Calculated properties

HSE06-D3(BJ)//r²SCAN+rVV10 gives a full inhibitor layer of 1,2-ethanedithiol (bound by ethanedithiol + OH* → C2H5S2* + H2O) on amorphous HfO2 film surface with an areal OH density of 6.7/nm² (in-plane cell area 1.19 nm², areal density of 3.3 molecules/nm²) (remark: r2SCAN+rVV10 missed its lab check on layers' densities and losses; one patch of a glass that a learned potential made; the full layer is unfavourable at 200 °C and 100 Pa) an average reaction energy per molecule of -0.48 eV and a ΔE for re-adding the most weakly bound molecule to the layer of -0.06 eV.
rev-vdW-DF2//r²SCAN+rVV10 predicts that a full inhibitor layer of bis(dimethylamino)dimethylsilane (bound by SiMe2(NMe2)2 + H* → SiC4H12N* + C2H7N) on amorphous Al2O3 with 7.2 OH per nm² (1.11 nm² cell, 1.8 molecules per nm²) (remark: r2SCAN+rVV10 missed its lab check on layers' densities and losses; one patch of a glass that a learned potential made; the full layer is bonded otherwise than a lone molecule; the slab has a lower form) has an average reaction energy per molecule of -1.20 eV and a ΔE for re-adding the most weakly bound molecule to the layer of -1.17 eV.
RPBE//r²SCAN+rVV10 gives a full inhibitor layer of (diethylamino)trimethylsilane (bound by SiMe3(NEt2) → SiC7H18N* + ½ H2) on clean Ru(0001) (in-plane cell area 1.57 nm², areal density of 1.9 molecules/nm²) (remark: r2SCAN+rVV10 missed its lab check on layers' densities and losses) an average reaction energy per molecule of 1.32 eV and a ΔE for re-adding the most weakly bound molecule to the layer of 1.29 eV.
RPBE//r²SCAN+rVV10 gives a full inhibitor layer of trimethoxy(propyl)silane (bound by Si(nPr)(OMe)3 + H* → SiC5H13O2* + CH4O) on TiN(111) surface with a full O monolayer at bulk-continuation N sites, one in three O present as O-H (in-plane cell area 1.62 nm², areal density of 1.8 molecules/nm²) (remark: r2SCAN+rVV10 missed its lab check on layers' densities and losses) an average reaction energy per molecule of 0.57 eV and a ΔE for re-adding the most weakly bound molecule to the layer of 0.88 eV.
RPBE//r²SCAN+rVV10 predicts that a full inhibitor layer of ethanol (bound by EtOH → C2H5O* + ½ H2) on bare Cu(111) (1.48 nm² cell, 4.7 molecules per nm²) (remark: r2SCAN+rVV10 missed its lab check on layers' densities and losses) has an average reaction energy per molecule of 0.72 eV and a ΔE for re-adding the most weakly bound molecule to the layer of 1.07 eV.
optB88-vdW//r²SCAN+rVV10 predicts that a full inhibitor layer of ethanol (bound by EtOH + OH* → C2H5O* + H2O) on amorphous SiO2 film surface with an areal OH density of 4.1/nm² (in-plane cell area 1.45 nm², areal density of 3.4 molecules/nm²) (remark: r2SCAN+rVV10 missed its lab check on layers' densities and losses; one patch of a glass that a learned potential made; the slab has a lower form; this layer may not form) has an average reaction energy per molecule of -0.20 eV and a ΔE for re-adding the most weakly bound molecule to the layer of -0.08 eV.
rev-vdW-DF2//r²SCAN+rVV10 gives a full inhibitor layer of methanethiol (bound by MeSH → CH3S* + ½ H2) on clean Mo(110) (in-plane cell area 1.54 nm², areal density of 7.8 molecules/nm²) (remark: r2SCAN+rVV10 missed its lab check on layers' densities and losses; its electronic state is in doubt) an average reaction energy per molecule of -2.07 eV and a ΔE for re-adding the most weakly bound molecule to the layer of -1.38 eV.
optB88-vdW//r²SCAN+rVV10 gives a full inhibitor layer of dichlorodimethylsilane (bound by SiMe2Cl2 → SiC2H6* + 2 Cl*) on clean W(110) (in-plane cell area 1.48 nm², areal density of 2.0 molecules/nm²) (remark: r2SCAN+rVV10 missed its lab check on layers' densities and losses; its electronic state is in doubt) an average reaction energy per molecule of -2.98 eV and a ΔE for re-adding the most weakly bound molecule to the layer of -2.86 eV.
HSE06-D3(BJ)//r²SCAN+rVV10 predicts that a full inhibitor layer of bis(dimethylamino)dimethylsilane (bound by SiMe2(NMe2)2 + H* → SiC4H12N* + C2H7N) on β-Si3N4(0001) with surface group densities of 6.0 nm⁻² (OH) and 6.0 nm⁻² (NH) (in-plane cell area 1.50 nm², areal density of 2.0 molecules/nm²) (remark: r2SCAN+rVV10 missed its lab check on layers' densities and losses; the slab has a lower form) has an average reaction energy per molecule of -1.22 eV and a ΔE for re-adding the most weakly bound molecule to the layer of -1.39 eV.
rev-vdW-DF2//r²SCAN+rVV10 predicts that a full inhibitor layer of butanal (bound by butanal → C4H7O* + ½ H2) on clean Pt(111) (in-plane cell area 1.67 nm², areal density of 5.4 molecules/nm²) (remark: r2SCAN+rVV10 missed its lab check on layers' densities and losses) has an average reaction energy per molecule of -1.04 eV and a ΔE for re-adding the most weakly bound molecule to the layer of -0.66 eV.
optB88-vdW//r²SCAN+rVV10 predicts that a full inhibitor layer of acetic acid (bound by AcOH + OH* → C2H3O2* + H2O) on wz-CoO(0001) with 5.7 bridging OH nm⁻², as a model of the native oxide on cobalt (in-plane cell area 1.40 nm², areal density of 5.7 molecules/nm²) (remark: r2SCAN+rVV10 missed its lab check on layers' densities and losses; this method nearly closes the oxide's gap) has an average reaction energy per molecule of -1.01 eV and a ΔE for re-adding the most weakly bound molecule to the layer of -1.00 eV.
HSE06-D3(BJ)//r²SCAN+rVV10 predicts that a full inhibitor layer of acetic acid (bound by AcOH + OH* → C2H3O2* + H2O) on amorphous WO3 with 4.1 OH per nm² (a model of tungsten's native oxide) (1.46 nm² cell, 3.4 molecules per nm²) (remark: r2SCAN+rVV10 missed its lab check on layers' densities and losses; another form might fill its gaps; one patch of a glass that a learned potential made) has an average reaction energy per molecule of 0.08 eV and a ΔE for re-adding the most weakly bound molecule to the layer of 0.37 eV.
HSE06-D3(BJ)//r²SCAN+rVV10 predicts that a full inhibitor layer of acetic acid (bound by AcOH + H* → C2H3O2* + H2) on Si(100)-(2×1) with H-Si-Si-H surface dimers (one H per dimer atom) (in-plane cell area 1.18 nm², areal density of 6.8 molecules/nm²) (remark: r2SCAN+rVV10 missed its lab check on layers' densities and losses; this layer may not form) has an average reaction energy per molecule of -0.60 eV and a ΔE for re-adding the most weakly bound molecule to the layer of -0.55 eV.